CaZnGa3 (I-4m2) by HSE06 → incompressibility 59 GPa
TaPtTe4 (P2/m, monoclinic) by r²SCAN+D3(BJ) → formation energy from the elements -0.3 eV atom⁻¹